We ran DFT-LDA on the rock-salt ScP(110) surface (#225) (7.4 Å slab) and found that its vacuum work function is 4.4 eV. We ran r²SCAN on the (110) surface of RuCoAl2 (P4/mmm) (4.1 Å film) and found that its vacuum work function is 4.7 eV. We ran GGA-PBE on the hexagonal WN(10-10) surface (#186) (5.0 Å slab) and found that its vacuum work function is 4.9 eV. In the lab, WN (phase not stated) shows a work function of 5 eV (capacitor top electrode material). We ran GGA-PBE on the (100) surface of Ti2NiSn (Ama2) (6.8 Å film) and found that its vacuum work function is 4.1 eV.